HCl* on Al/Ni-terminated NiAl(110) precovered with 8.5 Cl*/nm², surface cell area 0.94 nm² by RPBE//rev-vdW-DF2 (remark: the same calculation in rev-vdW-DF2 missed its lab check on clean surfaces) → adsorption energy (negative if bound) 0.04 eV, change in adsorption energy from the clean surface (positive if weaker) 0.04 eV
gas-to-solid reaction forming one MoSi2(s) from Mo(CO)6(g) and 2 SiH3N(CH3)2(g), with 2 HN(CH3)2(g), 6 CO(g) and 2 H2(g) as by-products by RPBE//rev-vdW-DF2 (remark: this method missed its lab check, putting depositions too far uphill) → electronic reaction energy 3.27 eV, reaction free energy with each gas at 1 bar (200 °C) -1.39 eV, reaction free energy with each gas at 1 bar (300 °C) -2.30 eV, reaction free energy with each gas at 1 bar (400 °C) -3.20 eV
m-Hf0.5Zr0.5O2 (110) slab in vacuum (P21/c, 8 cation layers), ordered in alternate Hf and Zr planes, both in-plane lattice constants strained by -3%, zero adsorbate coverage by r2SCAN+rVV10 (remark: the same calculation in HSE06 missed its lab check; the k-mesh can miss a band edge) → ionisation energy (from the bulk band edge, face with the higher vacuum level) 6.39 eV, ionisation energy (from the bulk band edge, face with the lower vacuum level) 6.33 eV
F-43m SiGe containing 7.3×10²⁰ cm⁻³ of Sb_Ge defects (3.12% of Ge sites), long-range-ordered alloy, regularly spaced neutral dopants, constrained to the pristine r2SCAN cell, no SO coupling by HSE06 on r2SCAN geometries (remark: not checked against measurements) → number of free electrons per dopant 1, calculated band gap of the undoped host 1.091 eV
R3m InGaZnO4 with 11.1% of the Zn atoms replaced by W (1.4×10²¹ cm⁻³), layered Ga/Zn ordering, periodically repeated neutral impurities of C_s symmetry, r2SCAN lattice of the pure host crystal, spin-orbit coupling not included by LAK on r2SCAN geometries (remark: not checked against measurements) → magnetic moment per dopant 2.06 μB, magnetic moment on W 1.54 μB, magnetic moment on W's neighbors 0.12 μB
cubic YSn3 by r2SCAN + Boltzmann transport (remark: this method missed its lab check; the phonons aren't converged; the mean free path is too short for Boltzmann transport to be reliable) → electron mean free path at 295 K, as ρλ over the phonon-limited resistivity 3.24 nm, current-weighted electron mean free path at 295 K 3.54 nm
gaseous Ag(C2H4)⁻, singlet, in loosely held pieces, anion of: (ethylene)silver by ωB97X-D3(BJ) → Hirshfeld charge on the Ag atom -0.87 e
SiOC(CH3)(CHC(CH3)(O))* → acac* + Si* on the Cu(111) surface, acac: acetylacetonate by RPBE//rev-vdW-DF2 (remark: not checked against measurements) → reaction energy (each species adsorbed separately) 0.93 eV
gas-phase EI fragmentation of (GaI3)2 giving [GaI3]⁺ + GaI3 + 2e⁻ by ωB97M-V//ωB97X-D3(BJ) (remark: not checked against measurements) → thermochemical threshold energy at 0 K 10.14 eV
fluorinated monoclinic ZrO2(-111), with 18.0 F per nm², etch step HCl(g) → Cl (on 1 Zr) + H (on 1 O) (HCl splitting its H-Cl bond, starting over Zr and O), 1.33 nm² cell by HSE06-D3(BJ)//r2SCAN+rVV10 (remark: not checked against measurements; a higher saddle may lie on the way; the saddle covers only a later part of the step; the surface is metastable, as it has a lower form) → activation barrier (from the adsorbed state) 0.95 eV, transition-state energy (relative to the separated reactants) 0.56 eV, overall barrier (largest rise from any state to a later one) 0.95 eV
amorphous SiO2 with 4.1 OH per nm², carrying the product of O-H* + Mo(cht)(CO)3 → O-Mo(CO)3(cht·H)*, reaction Mo(CO)3(cht·H)* + H2 → Mo(CO)2(cht·H)(H2)* + CO, supercell area 1.45 nm², p_gas = 10 Pa by transition-state theory on ωB97M-V//r2SCAN+rVV10 (remark: not checked against measurements; from a constrained structure, not a true saddle; one patch of a glass that a learned potential made; the slab has a lower form; with estimated vibrations) → log10 of the rate constant of the reaction from the adsorbed state in s⁻¹ (250 °C) 1.3
hydroxylated monoclinic HfO2(-111), with 2.3 terminal OH and 2.3 bridging OH per nm², C atom (bonded to 2 H and 2 C; one of 2 alike) of intact adsorbed BuSH, coverage 0.76 per nm² by r2SCAN+rVV10 → bond length C-H 1.10 Å, bond length C-C 1.52 Å, height above the adsorbate-free surface's top heavy atom 1.9 Å
cubic diamond (carbon), chromium hopping between interstitial positions, path: the lowest for long-range travel, charge 0 by DFT (PBEsol) → migration barrier 3.40 eV
rutile TiO2 with 2 Ti replaced by La and 1 oxygen vacancy in a supercell of 8 formula units, lowest-energy ordering identified, epitaxial (110) film strained biaxially by +2%, P1, parent rutile axes with a ≤ b, single-domain state at T = 0 K, strain held fixed by DFT (PBEsol) (remark: the same calculation in r2SCAN+rVV10 missed its lab check; the rutile cell is partly reconstructed; for one orientation of the dopants; undoped rutile TiO2 comes out much too soft) → lowest principal static permittivity 13.9, middle principal static permittivity 26.5, highest principal static permittivity 49.3
amorphous InGaZnO4 of low density (5.24 g/cm³), In atom (with a share of the trapped electrons; neighbours O at 2.13, 2.14, 2.21 and 2.24 Å; nearest metal In at 2.81 Å; 1.72 Å from the defect) at an O vacancy (charge 0; the missing O was bonded to 2 In and 1 Ga; nearest metals In at 1.7 Å, In at 1.8 Å, Ga at 2.2 Å, Ga at 2.9 Å and In at 3.4 Å) by LAK on r2SCAN geometries (remark: such values missed their lab check, which had only other elements; a learned potential made the glass) → quadrupole coupling C_Q of ¹¹⁵In -173 MHz, field-gradient asymmetry η 0.75
Al2La (space group Fd-3m), oxygen interstitial by LAK + defect scattering theory (remark: not checked against measurements) → residual resistivity in the dilute limit 25.5 μΩ cm per at.%